At the r²SCAN level, ZrMoSn2S8 (space group C2/m) (+2.4% uniaxial strain along [100], other dimensions held) shows a mean NN distance of 2.499 Å, a distance from molybdenum to the closest atom in its first coordination shell of 2.434 Å and a longest Mo–X distance (X = first-shell neighbor) of 2.440 Å. According to r²SCAN, ε-Co (space group P4₁32) (ε_biax = -4.5% in the (110) plane, all other strains zero) has a density of states N(E) averaged over approximately E_F ± 0.4 eV of 0.833 states/eV per atom, a near-E_F spin polarization of -69.54 %, a maximum atom-resolved spin moment of 1.895 μB, a strain energy per atom of 79.05 meV/atom and a half-trace of the in-plane stress tensor (compression negative) of -28.78 GPa. Experimentally, unstrained Co (phase not stated) has an ordered moment of 1.71 μB (for Co, spin moment, 3d plus 4s, neutron diffraction). At the r2SCAN+rVV10 level, Sc2Fe2Ge3 (space group Cmcm) shows a magnetization M of 0.7 μB/atom. According to r²SCAN, tetragonal In₅RuHf (space group P4/mmm) has a bulk modulus B_0 of 97 GPa. According to PET-MAD-S 1.6 (machine-learned potential), TaWCN (space group P3m1) (remark: doubtful: it relaxed to a cell whose proportions differ from the given one's by over 8%) has a cell volume per atom of 11 Å³ per atom. At the r²SCAN level, rhombohedral Al₃NiW₂ (space group R-3m) shows a cell volume per atom of 14 Å³ per atom. According to PBEsol, rhombohedral CoCa₄Se₅ (space group R-3m) has a cell volume per atom of 23 Å³ per atom. According to HSE06, cubic IrRuGa₂ (space group Fm-3m) has a cell volume per atom of 14 Å³ per atom.